Calculated properties

DFT-PBEsol predicts that FeNi$_3$S$_4$ in P-43m has a stiffness matrix element C44 of 23.08 GPa, a largest local spin magnetic moment μ$_{spin}$ of 0.666 μ_B, a magnetocrystalline anisotropy energy (positive for an easy axis) of 0.000 meV/atom, a volumetric magnetocrystalline anisotropy K$_{mc}$ (positive for easy axis, negative for easy plane) of 0.000 MJ/m³, an orbital magnetic moment of the most magnetic element of -0.006 μ_B and a ν$_H$ of 0.278.